First-principles data

Task: estimate the HSE06 on r²SCAN+rVV10 geometries result for P in Cmce (black-phosphorus-type structure, axes a < c < b, in tension along [001], other stresses relaxed) (remark: on a coarse k-mesh that may miss the band edges).
Answer: bandgap at the maximum stress of the r2SCAN+rVV10 stress–strain curve 0.00 eV

Task: estimate the r2SCAN meta-GGA result for the silicon-vacancy pair (Si(In)–V(P)) in zinc-blende indium phosphide in #216 (lowest-energy configuration for each charge state).
Answer: lowest diagonal component of the elastic dipole tensor in its principal axes, for charge state +1 and a Fermi level at the valence band edge (positive if it swells the crystal) -16.8 eV, intermediate principal value of the force dipole tensor (elastic dipole, positive for dilation of the crystal) in the +1 charge state, E_F at the valence band top -10.7 eV and P_max(q = +1, E_F = E_VBM), largest eigenvalue of the elastic dipole tensor (positive = expansion) -1.2 eV

Task: estimate the HSE06 hybrid DFT result for the iron-indium pair (Fe(Ga)–In(Ga)) in wurtzite gallium nitride (charge 0, spin 5/2, about Cs symmetry, nucleus: In with 4 N at 2.10 to 2.11 Å, part of the defect, 3.21 Å from the atom with the most spin).
Answer: NQCC of ¹¹⁵In 26.1 MHz, EFG asymmetry parameter η 0.72, ∫(ρ↑ − ρ↓) dV over the atom's Voronoi cell 0.008 electrons, site-projected net spin of s character (PAW sphere) 0.001 electrons, atomic p spin population ρ_p (PAW sphere) 0.005 electrons and integrated d spin density inside the atomic PAW sphere 0.003 electrons

Q: What does DFT (PBEsol) give for random substitution of silicon by cobalt in Co2Si (dicobalt silicide) in #62 (defect site fraction 12.0/100 overall, 36% on Si sites, spin-polarized with FM initial guess) (remark: any ferromagnetism of this host is weak, and may not be real)?
A: The DOS at E_F is 0.89 states/(eV atom).

Task: estimate the LAK + defect scattering theory result for the nitrogen-vacancy pair (N(i)–V(W)) in Al5 W1 in #182 (remark: not checked against measurements; only the initial slope, as a whole at.% may add far less).
Answer: average residual resistivity per at.% over crystal directions, dilute limit 109 μΩ cm per at.%

Task: estimate the RPBE on rescaled r²SCAN geometries result for cleavage through a sheet of Zr on Ir sites in the (111) plane of Ir in Fm-3m (3.91 Zr per nm² or 1 per 4 primitive cells of the plane, neutral cell, cut between atomic planes 2.22 Å apart) (remark: not checked against measurements).
Answer: relaxed work of separation W_sep (both surfaces combined) 4.02 J/m^2

Q: What does r2SCAN meta-GGA give for a tin-on-yttrium substitution (Sn(Y)) in cubic yttrium oxide in #206 (Y site surrounded by 6 O atoms averaging 2.28 Å away, m_tot(q = -1) = 0 μB, m_tot(q = -2) = 1 μB) (remark: one charge is never the lowest (negative U); such barriers missed their lab check, and real ones can be far lower)?
A: The classical barrier to electron trapping by the defect in charge state -1, from configuration-coordinate curves is 0.32 eV.

Q: What does HSE06 on r²SCAN geometries give for arsenic on the silicon sublattice at a threading edge dislocation with b = 1/3⟨11-20⟩ in SiC (silicon carbide) in #186 (4H crystal, dislocation running along [0001], b = 1/3⟨11-20⟩, plane of glide (1-100), energetically preferred core of those found, line coverage of one defect per 10.1 Å) (remark: the same calculation in r2SCAN missed its lab check in Si; may not be converged with the cell's size; a better reconstructed core would probably bind less)?
A: The binding energy to the dislocation (positive = attractive) at a Fermi level 0.97 eV above the VBM is 1.06 eV and the binding energy to the dislocation (positive = attractive) at a Fermi level 1.89 eV above the VBM is 2.10 eV.

Task: estimate the PBE0-D3(BJ)//ωB97X-D3(BJ) result for the reactant complex of the gas-phase reaction Ru(cyclo[CHCHCHCHN])(EtCp) + C6H5OH → Ru(OC6H5)(cyclo[CHCHCHCHN]) + EtCpH (singlet; second reactant: a molecular model of a phenolic hydroxyl; surface modeled: an oxidised carbon mask, or a resist; EtCpH: 1-ethylcyclopentadiene) (remark: not checked against measurements).
Answer: enthalpy at 298 K with respect to the infinitely separated reactants -53.4 kJ mol⁻¹

Q: What does ωB97M-V/C-PCM//B3LYP-D4 give for HCl-mediated Ge–O bond cleavage in Ge(GeH3)3–OGeH3 in water, a cluster model of germanium's native oxide (microsolvated by 3 additional H2O, c(preassociated etchant) = 1 mol/L, associative path) (remark: this method missed its lab check; no saddle was found, so a constrained structure stands in for it)?
A: The ΔG_TS1 relative to the sum of the isolated reactants (Ge–Cl bond making, T = 25 °C) is 31.3 kJ mol⁻¹ and the Gibbs energy of the Ge–O cleavage transition state (TS2) at 25 °C measured from the reactants at infinite separation is -12.6 kJ mol⁻¹.

Task: estimate the PBEsol on r²SCAN geometries result for a copper-on-rhodium substitution (Cu(Rh)) in RhAl (rhodium aluminide) in #221 (element-rich limits at μ_i = μ_i(pure element) or where a vacancy formation energy reaches zero, other compounds neglected) (remark: not checked against measurements).
Answer: Cu impurity formation energy in the Rh-rich limit, referenced to bulk Cu 2.02 eV and Cu impurity formation energy in the Al-rich limit, referenced to bulk Cu 0.08 eV

Q: What does ωB97X-D3(BJ) give for the gas-phase ligand exchange RuF5 + GeH4 → RuHF4 + GeH3F?
A: The entropy change from the separated reactants to the quartet transition state at 298 K and 1 bar is -139.3 J/(mol K) and the zero-point energy correction to the enthalpy of activation relative to separated reactants, quartet pathway is 7.2 kJ mol⁻¹.